Computed values

[RPBE ΔSCF on r2SCAN+rVV10 geometries] 0.5 ML O(3-fold hollow)/Mo(110)-(2×1), surface Mo atom (bonded to O and 10 Mo, and to O and C of the adsorbate; 1.2 Å below the adsorbate-free surface's top heavy atom; one of 2 alike) beside intact adsorbed tricarbonyl(1,3-cyclohexadiene)ruthenium, surface coverage 0.89 nm⁻² (remark: its lab check passed, but had no case like this; at best metastable, as a reacted form is lower): Mo 3d5/2 binding energy (referenced to the Fermi level, calibrated to one measured line) = 228.14 eV, Mo 3d5/2 BE shift from the substrate signal = 0.25 eV
[RPBE ΔSCF on r2SCAN+rVV10 geometries] clean W(110), Mo atom (in ClMoO2; bonded to 2 O and Cl, and to W of the surface) of the adsorbed product of the step MoO2Cl2 → MoO2Cl* + Cl*, surface coverage 0.88 nm⁻² (remark: its lab check passed, but had no case like this; its calibration, in a metal, may not carry over; the product may have lower forms; less sure for a transition metal in a compound): Mo 3d5/2 binding energy (referenced to the Fermi level, calibrated to one measured line) = 228.45 eV
[r2SCAN ΔSCF] Mo(110)/amorphous SiO2/Mo(110) with an excess of 1.8 O atoms nm⁻², Mo atom (bonded to 2 O at 2.10 to 2.48 Å and 7 Mo at 2.67 to 3.19 Å; in the electrode's outer plane) in a stack (remark: atoms' shifts narrowly missed their lab check; one small model of the interface; the stack has a lower, rebuilt form): Mo 3d5/2 binding energy relative to the Fermi level, calibrated to one measured line = 228.36 eV, relative Mo 3d binding energy (mean line inside the electrode set to zero) = 0.29 eV
[HSE06 ΔSCF on r2SCAN+rVV10 geometries] hydroxylated monoclinic HfO2(-111), with 2.3 terminal OH and 2.3 bridging OH per nm², Mo atom (in C5MoO5; bonded to 5 C, and to O of the surface) of the adsorbed product of the step Mo(CO)6 → Mo(CO)5* + CO, coverage 0.76 per nm² (remark: its lab check passed, but had no case like this; its calibration, in a metal, may not carry over; the product may have lower forms; less sure for a transition metal in a compound): Mo 3d5/2 binding energy (referenced to the vacuum level of the adsorbate-free surface, calibrated to one measured line) = 233.61 eV
[r2SCAN ΔSCF on r2SCAN+rVV10 geometries] (111)-oriented TiN with O on every N site of the next growth layer and H attached to one of every three such O atoms, Mo atom (in ClMoO2; bonded to 2 O and Cl, and to O of the surface) of the adsorbed product of the step O-H* + MoO2Cl2 → O-MoO2Cl* + HCl, surface coverage 1.08 nm⁻² (remark: its lab check passed, but had no case like this; an idealized termination; its calibration, in a metal, may not carry over; the product may have lower forms; less sure for a transition metal in a compound): Mo 3d5/2 binding energy (referenced to the Fermi level, calibrated to one measured line) = 230.49 eV
[r2SCAN ΔSCF on r2SCAN+rVV10 geometries] hydroxylated α-cristobalite SiO2(101) (single silanols, 4.9 OH/nm²), Mo atom (in C5MoO5; bonded to 5 C, and to O of the surface) of the adsorbed product of the step Mo(CO)6 → Mo(CO)5* + CO, surface coverage 0.61 nm⁻² (remark: its lab check passed, but had no case like this; its calibration, in a metal, may not carry over; the product may have lower forms; less sure for a transition metal in a compound): Mo 3d5/2 binding energy (referenced to the vacuum level of the adsorbate-free surface, calibrated to one measured line) = 233.86 eV
[r2SCAN ΔSCF on r2SCAN+rVV10 geometries] bare RuAl (110) substrate, Mo atom (in F5Mo; bonded to 5 F, and to Ru of the surface) of reacted MoF6 (split into F5Mo (on Al and Ru) and F (on Al and Ru)), surface coverage 1.00 nm⁻² (remark: its lab check passed, but had no case like this; its calibration, in a metal, may not carry over; other products may be lower; less sure for a transition metal in a compound): Mo 3d5/2 binding energy (referenced to the Fermi level, calibrated to one measured line) = 230.05 eV
[r2SCAN ΔSCF on r2SCAN+rVV10 geometries] clean Ru(0001), Mo atom (bonded to 6 F, and to Ru of the surface) of intact adsorbed MoF6, surface coverage 0.99 nm⁻² (remark: its lab check passed, but had no case like this; its calibration, in a metal, may not carry over; at best metastable, as a reacted form is lower; less sure for a transition metal in a compound): Mo 3d5/2 binding energy (referenced to the Fermi level, calibrated to one measured line) = 230.41 eV
[r2SCAN ΔSCF] Mo(110)/amorphous Al2O3/Mo(110) with an excess of 6.2 O atoms nm⁻², Mo atom (bonded to 13 Mo at 2.54 to 3.31 Å; 2.3 Å into the electrode from the electrode's outer plane) in a stack (remark: atoms' shifts narrowly missed their lab check; one small model of the interface; the stack has a lower, rebuilt form): Mo 3d5/2 binding energy relative to the Fermi level, calibrated to one measured line = 228.15 eV, relative Mo 3d binding energy (mean line inside the electrode set to zero) = 0.08 eV
[PBEsol ΔSCF on r2SCAN+rVV10 geometries] bare β-Mo2N(001), surface Mo atom (bonded to 3 N; 0.3 Å below the surface's top heavy atom; one of 8 alike) (remark: its lab check passed, but had no case like this; its calibration, in a metal, may not carry over): Mo 3d5/2 binding energy (referenced to the Fermi level, calibrated to one measured line) = 228.18 eV
[PBEsol ΔSCF on r2SCAN+rVV10 geometries] hydroxylated monoclinic ZrO2(-111), with 4.5 bridging OH per nm², Mo atom (bonded to 6 C) of intact adsorbed Mo(CO)6, coverage 0.75 per nm² (remark: its lab check passed, but had no case like this; its calibration, in a metal, may not carry over; less sure for a transition metal in a compound): Mo 3d5/2 binding energy (referenced to the vacuum level of the adsorbate-free surface, calibrated to one measured line) = 234.13 eV